At the r2SCAN+U level, Ba2MnNbO6 (I4/mmm, tetragonal) shows a volume of 13.5 Å³/atom.
At the r2SCAN meta-GGA level, the (10-11) surface of hcp Ru (P63/mmc) shows a work function of 4.95 eV. As measured, Ru (hcp, P63/mmc) has a work function of 4.71 eV (298 K).
At the optB86b-vdW level, BiPoSe2Y (P6_3mc, hexagonal) shows a volume of 30.6 Å³/atom.
At the r2SCAN+U level, BaFe2O4 (barium monoferrite) (P6_322, hexagonal) shows a density of 4.56 g/cm³ and an energy above competing phases of 31 meV/atom. Measurements on BaFe2O4 (hexagonal, P63/mmc) find a density of 4.78 g/cm³ (298 K, X-ray).
According to r2SCAN+rVV10, Cs2IO6Tl (Fm-3m, cubic) has a calculated band gap of 0.00 eV.
At the r2SCAN+U level, CoF4Mn (Pm, monoclinic) shows a density of 4.53 g/cm³ and an energy above competing phases of 29 meV/atom.
According to DFT (PBE), Ni2ScSi2V (Pmn2_1, orthorhombic) has a formation energy of -0.71 eV/atom.
At the an optimally tuned hybrid (PBE-based) level, RbCdBr3 (Pnma) shows a tuned share of exact exchange at short range of 49.0 % and a spread of the Wannier function that it's tuned on of 1.88 Å².
At the DFT-LDA level, F6HgPd (R-3m, rhombohedral) shows a calculated band gap of 1.05 eV.
At the DFT (PBE) level, Al2Pt3 (C2/m, monoclinic) shows a density of 14.30 g/cm³, an energy above competing phases of 25 meV/atom, a cohesive energy of 5.60 eV/atom and a states at Fermi level of 0.28 per eV per atom.
At the HSE06 hybrid DFT level, HfLi2O4Zn (I-4, tetragonal) shows a calculated band gap of 5.20 eV.
According to r2SCAN meta-GGA, SbTe2 (C2/m, monoclinic) has a magnetic moment of 0.00 μB/atom.